## ordered Ga0.5Al0.5AsO4 in P-31m, no. 162
r2SCAN+rVV10 results
total magnetic moment per atom: 0.00 μ_B/atom

## Hf14Os20Ga11 in I4/m
r2SCAN results
total magnetic moment per atom: 0.00 μ_B/atom

## In2Sn4Te in P-3m1, no. 164
r2SCAN results
total magnetic moment per atom: 0.00 μ_B/atom

## Be5CN2 in I-4m2
r2SCAN results
total magnetic moment per atom: 0.00 μ_B/atom

## TlIn3O3(OH)5F in Cm
HSE06+D3 results
total magnetic moment per atom: 0.00 μ_B/atom

## GaNb4S8 in R3m, no. 160
r2SCAN results
remark: the magnetic order is undecided
total magnetic moment per atom: 0.08 μ_B/atom

## BaKNaO2 in P-3m1, no. 164
r2SCAN+rVV10 results
total magnetic moment per atom: 0.00 μ_B/atom

## Ge3S2Se in C2/m, no. 12
r2SCAN+rVV10 results
total magnetic moment per atom: 0.00 μ_B/atom

## GaAl3O6 in Ia-3
r2SCAN results
total magnetic moment per atom: 0.00 μ_B/atom

## AgCrK7O48Te7V8 in P3, no. 143
r2SCAN results
total magnetic moment per atom: 0.00 μ_B/atom

## La2Th2CN3 in R-3m
r2SCAN results
total magnetic moment per atom: 0.00 μ_B/atom

## AgCs in Cmcm, no. 63
HSE06+D3 results
total magnetic moment per atom: 0.00 μ_B/atom